According to PBEsol on HSE06 geometries, Zn on Si's site next to interstitial F in diamond cubic Si (Fd-3m) (charge 0, spin 1/2, about Cs symmetry, nucleus: F with 1 Si at 1.65 Å and 1 Zn at 2.07 Å, part of the defect, 2.89 Å from the atom with the most spin) (remark: in a test radical the isotropic part was over 25% off the all-electron value) has a ¹⁹F isotropic hfc constant of 32.4 MHz and a ¹⁹F dipolar hyperfine coupling T (A∥ = A_iso + 2T) of 6.35 MHz.